Computed values

Calculations on a (100)-oriented surface of HfAu5 (C2/m) (13.2 Å film) with HSE06 hybrid DFT yield a computed E_g of 0.00 eV.
With HSE06 hybrid DFT, we obtain for the (110) surface of CsIF (I4/mmm) (6.2 Å film) a computed E_g of 3.46 eV.